Computed values

Within DFT-PBEsol, the (010) surface of SrLaCuTe3 [P21/m] (4.4 Å film) is found to have a surface energy of 0.46 J/m2.

Neutral interstitial platinum in Y<sub>8</sub>Pt<sub>3</sub>PSe<sub>4</sub> [R-3m, no. 166] (32-atom supercell, referenced to the pure elements) was studied in PET-OMat-S (machine-learned potential), where its formation energy E<sub>f</sub> equals 0.28 eV.